Simulation summary

crystal, space group, system, functional, remark, "lattice thermal conductivity (T = 300 K, boundary mean free path Λb = 20 nm) [W/m-K]", "lattice thermal conductivity (T = 300 K, boundary mean free path Λb = 100 nm) [W/m-K]", "lattice thermal conductivity (T = 300 K, boundary mean free path Λb = 1000 nm) [W/m-K]"
4H-silicon carbide, "P6₃mc, no. 186", "I-for-C substitution (I_C), 4H, hex. C site, net charge +3, 1E+20 defects/cc, excl. free-carrier scattering, orientation avg.", r2SCAN + T-matrix and Boltzmann transport, this method missed its lab check on dopants that give free carriers; the defect's scattering is probably a little low, 23.3, 46.3, 72.0